{"formula": "Sc3CHS2", "sg": "R3m", "xc": "r2SCAN+rVV10", "E_f [eV per atom]": -1.6}
{"formula": "monoclinic BaBe(BF4)F3", "sg": "P21", "xc": "r²SCAN", "E_f [eV per atom]": -3.6}
{"formula": "tetragonal CuPtS2", "sg": "P-4m2", "xc": "r2SCAN+rVV10", "E_f [eV per atom]": -0.4}
{"formula": "Pb3Se4", "sg": "C2", "xc": "r2SCAN+rVV10", "E_f [eV per atom]": -0.6}
{"formula": "orthorhombic BiSc2O5", "sg": "Immm", "xc": "r2SCAN+rVV10", "E_f [eV per atom]": -2.7}
{"formula": "orthorhombic InSiPS2", "sg": "P222", "xc": "r²SCAN", "E_f [eV per atom]": -0.6}
{"formula": "hexagonal CaAg4MgO4", "sg": "P63/mmc", "xc": "r²SCAN", "E_f [eV per atom]": -1.2}
{"formula": "monoclinic Mg2IrO4", "sg": "C2/m", "xc": "r²SCAN", "E_f [eV per atom]": -2.1}
{"formula": "W2Re10C7", "sg": "R-3m", "xc": "r²SCAN", "E_f [eV per atom]": -0.1}
{"formula": "GaGe", "sg": "F-43m", "case": "no spin", "xc": "r2SCAN+rVV10", "E_f [eV per atom]": 0.2}
{"formula": "triclinic CaAl2TaS6", "sg": "P-1", "xc": "r²SCAN", "E_f [eV per atom]": -1.5}
{"formula": "orthorhombic RuIrTaSe6", "sg": "Pmn21", "xc": "r2SCAN+rVV10", "E_f [eV per atom]": -0.6}